Simulation summary

crystal; space group; functional; density [g/cm³]; cohesive energy [eV/atom]; states at Fermi level [per eV per atom]
TaMn4Ni; P4/mmm; r2SCAN; 8.92; 4.36; 0.541